Computed values

| Crystal | Symmetry | Method | Theoretical energy band gap [eV] | experimental value |
|---|---|---|---|---|
| SnTe | I4/m | hybrid DFT (HSE06) | 0.17 | SnTe (phase not stated): band gap = 0.3 eV (4 K, approximate) |
| MgB₂C₂ | P-3m1, #164 | GW (G0W0 from r2SCAN) | 3.15 | - |